First-principles data

| Crystal | Case | Theory | Remark | Result |
|---|---|---|---|---|
| Te in place of Si at the interface of Sc3Si5(11-20) on Si(001) | 1.12×10¹⁴ per cm² | HSE06 hybrid DFT | a lone dopant may differ; an idealized interface; the same calculation in r2SCAN failed its lab check | energy relative to the main interface site (in place of Si, in the interior of Si) 2.53 eV; energy relative to the main interface site (in place of Si, in the third atomic layer of Si) 2.46 eV; energy relative to the main interface site (in place of Si, in the third atomic layer of Sc3Si5) 0.00 eV; energy relative to the main interface site (in place of Si, in the interior of Sc3Si5) 0.39 eV |
| interfacial In occupying Al or Ga lattice sites in the AlAs/GaAs(001) heterostructure | 1.56·10¹⁴ at./cm² | HSE06 hybrid DFT | - | energy relative to the main interface site (in place of Ga, in the interior of GaAs) 0.05 eV; energy relative to the main interface site (in place of Ga, in the second atomic layer of GaAs) 0.02 eV; energy relative to the main interface site (in place of Al, in the first atomic layer of AlAs) 0.00 eV; energy relative to the main interface site (in place of Al, in the interior of AlAs) -0.02 eV |
| Bi in place of Si at the interface of PtSi(001) on Si(001) | 0.84×10¹⁴ per cm² | HSE06 hybrid DFT | an idealized interface; the same calculation in r2SCAN failed its lab check | energy relative to the main interface site (in place of Si, in the interior of Si) 1.38 eV; energy relative to the main interface site (in place of Si, in the third atomic layer of Si) 0.46 eV; energy relative to the main interface site (in place of Si, in the first atomic layer of Si) 0.00 eV; energy relative to the main interface site (in place of Si, in the interior of PtSi) 2.23 eV |
| H_i at the NiGe(001)/Ge(001) interface | 1.03·10¹⁴ at./cm² | HSE06 hybrid DFT | the contact is strongly strained; an idealized interface; the same calculation in r2SCAN failed its lab check | energy relative to the main interface site (as an interstitial, in the interior of Ge) 1.71 eV; energy relative to the main interface site (as an interstitial, in the interface) -0.02 eV; energy relative to the main interface site (as an interstitial, in the interior of NiGe) 0.83 eV |
| Hf in place of Si at the interface of SiO2 on Si(111), abrupt model | 1.95×10¹⁴ per cm² | r2SCAN meta-GGA | a nearly equal site gives another shift; energies inside the oxide are probably several eV too high; a lone dopant may differ; an idealized interface; this method failed its lab check | energy relative to the main interface site (in place of Si, in the interior of Si) 3.98 eV; energy relative to the main interface site (in place of Si, in the sixth atomic layer of Si) 3.96 eV; energy relative to the main interface site (in place of Si, in the third atomic layer of Si) 3.66 eV; energy relative to the main interface site (in place of Si, in the first atomic layer of Si) 2.32 eV; energy relative to the main interface site (in place of Si, in the interface) 0.00 eV; energy relative to the main interface site (in place of Si, in the interior of SiO2) 0.67 eV |
| In in place of Ge or Si at the interface of Si on Si0.75Ge0.25(001) | 1.66×10¹⁴ per cm² | r2SCAN meta-GGA | the alloy is an ordered stand-in | energy relative to the main interface site (in place of Si, in the interior of Si0.75Ge0.25) 0.03 eV; energy relative to the main interface site (in place of Ge, in the interior of Si0.75Ge0.25) 0.05 eV; energy relative to the main interface site (in place of Si, in the sixth atomic layer of Si0.75Ge0.25) -0.03 eV; energy relative to the main interface site (in place of Ge, in the third atomic layer of Si0.75Ge0.25) 0.05 eV; energy relative to the main interface site (in place of Si, in the third atomic layer of Si0.75Ge0.25) 0.00 eV; energy relative to the main interface site (in place of Si, in the second atomic layer of Si0.75Ge0.25) 0.01 eV |
| S in place of Si at the interface of C54-TiSi2(111) on Si(001) | 1.12×10¹⁴ per cm² | r2SCAN meta-GGA | a lone dopant may differ; an idealized interface; this method failed its lab check | energy relative to the main interface site (in place of Si, in the second atomic layer of C54-TiSi2) 0.00 eV; energy relative to the main interface site (in place of Si, in the interior of C54-TiSi2) 0.61 eV |
| Si(111)/PdSi(001) heterointerface with Al atoms occupying Si sites | 1.3·10¹⁴ at./cm² | r2SCAN meta-GGA | an idealized interface; this method failed its lab check | energy relative to the main interface site (in place of Si, in the interior of PdSi) 0.14 eV |